{"formula": "In1 N2 Sc1", "sg": "Pmma", "xc": "r²SCAN", "bulk modulus B [GPa]": 161}